4H-SiC in P63mc, B on C's site next to O on C's site, 4H polytype, charge 0, spin 1/2, on the hexagonal site of C and the quasi-cubic site of C, about Cs symmetry by DD-PBE0 on HSE06 geometries => total spin-up minus spin-down population of the B atoms 0.01 electrons, total spin-up minus spin-down population of the C atoms 0.20 electrons, total spin-up minus spin-down population of the O atoms 0.11 electrons, total spin-up minus spin-down population of the Si atoms 0.69 electrons
alpha-quartz silicon dioxide, N substitutional on O paired with a B substitutional on Si, +1 charge state, S = 1/2, symmetry close to C1 by DD-PBE0 on HSE06 geometries => total spin-up minus spin-down population of the B atoms -0.01 electrons, total spin-up minus spin-down population of the N atoms 0.70 electrons, total spin-up minus spin-down population of the O atoms 0.30 electrons, total spin-up minus spin-down population of the Si atoms 0.00 electrons
h-BN in P63/mmc, C on N's site, at the measured lattice, charge 0, spin 1/2, about D3h symmetry by DFT-HSE06 => total spin-up minus spin-down population of the B atoms 0.15 electrons, total spin-up minus spin-down population of the C atoms 0.61 electrons, total spin-up minus spin-down population of the N atoms 0.23 electrons
diamond cubic Si in Fd-3m, B on Si's site next to Zn on Si's site, charge 0, spin 1/2, about Cs symmetry by DD-PBE0 on HSE06 geometries (remark: the ground state is unsure; probably depends on the cell's size) => total spin-up minus spin-down population of the B atoms 0.01 electrons, total spin-up minus spin-down population of the Si atoms 0.89 electrons, total spin-up minus spin-down population of the Zn atoms 0.10 electrons
zinc-blende SiGe, H in an interstitial position paired with a B substitutional on Ge, ordered alloy, -1 charge state, total spin 1/2, near-C3v symmetry by DD-PBE0 on HSE06 geometries (remark: this charge is never the stable one; probably depends on the cell's size) => total spin-up minus spin-down population of the B atoms 0.09 electrons, total spin-up minus spin-down population of the Ge atoms 0.24 electrons, total spin-up minus spin-down population of the H atoms 0.06 electrons, total spin-up minus spin-down population of the Si atoms 0.61 electrons
β-Si3N4 in P63/m, B on Si's site next to a vacancy of N, charge -1, spin 1/2, on the N site with 3 Si at a mean 1.73 Å, about Cs symmetry by DFT-HSE06 (remark: this charge is never the stable one) => total spin-up minus spin-down population of the B atoms 0.01 electrons, total spin-up minus spin-down population of the N atoms 0.28 electrons, total spin-up minus spin-down population of the Si atoms 0.70 electrons
disilicon dinitride oxide (Si₂N₂O) in #36, B substitutional on Si, net charge +1, spin quantum number 1, approx. C1 local symmetry by r²SCAN on HSE06 geometries => total spin-up minus spin-down population of the B atoms -0.03 electrons, total spin-up minus spin-down population of the N atoms 1.83 electrons, total spin-up minus spin-down population of the O atoms 0.22 electrons, total spin-up minus spin-down population of the Si atoms -0.02 electrons